DFT results

- potassium lanthanum sulfide(112̄0) surface in R3̄m, No. 166, 6.4 Å thick film: HSE ionization potential 4.70 eV
- Sn2Si5 in C2/m, (001) surface, 9.2 Å film, hydrogen-capped: GGA-PBEsol ionization potential 4.56 eV
- Ba₂F₂Fe₂OSe₂(100) surface in I4/mmm, No. 139, 4.1 Å thick film: r²SCAN ionization potential 4.21 eV
- stannite Cu₂GeHgTe₄(100) surface, 12.3 Å thick film: r²SCAN ionization potential 4.80 eV
- AlAs₂In₂P(100) surface in I4̄m2, No. 119, 8.3 Å thick film: GGA-PBEsol ionization potential 5.13 eV
- SSe₃Sn₂ in Cm, No. 8, two-dimensional (2D) nanosheet, number of layers: 1: rVV10 (remark: doubtful) ionization potential 6.14 eV
- Al₂BGaP₄(112̄0) surface in P3m1, No. 156, 9.2 Å thick film: r²SCAN ionization potential 5.31 eV
- PtSSe in P3̄m1, No. 164, two-dimensional (2D) nanosheet, 2L: rev-vdW-DF2 (remark: doubtful) ionization potential 6.05 eV